{"compound": "EuBi₃", "space_group": "P4/mmm, No. 123", "system": "-1.5% isotropic strain within the (001) plane", "method": "PET-OMat-S (machine-learned potential)", "energy relative to the unstrained cell [meV/atom]": 3.028, "mean in-plane stress, positive in tension [GPa]": -1.102}